SiSe (space group Cmc21); HSE12; theoretical Eg 1.18 eV
tetragonal Co2Si2Ti (space group I4/mmm); AM05 (remark: without LO-TO splitting); highest phonon wavenumber at q = 0 (without LO–TO splitting) 568 1/cm
tetragonal CuNb3Ru4 (space group I4/mmm); TM; volume per atom 14.9 Å^3/atom
SrCaHf2N4 (space group P4mm); HSE06 hybrid DFT; theoretical Eg 2.75 eV
RbKAgP (space group P21/m); DFT-LDA (remark: doubtful); hole conductivity effective mass (directional harmonic mean) 1.774 m0
rhombohedral Cd3S6SeZn4 (space group R3m); HSE06 hybrid DFT; theoretical lowest direct band-gap energy E_dir 2.245 eV
trigonal As3In6NP2 (space group P3m1), ε_biax = -1% in the (0001) plane; PET-OMAD-S (machine-learned potential) (remark: without LO-TO splitting); highest phonon wavenumber at q = 0 (without LO–TO splitting) 501 1/cm
orthorhombic AsBi2Na3Sr3Zn3 (space group Imm2); PET-OMat-S (machine-learned potential); bulk modulus B 27 GPa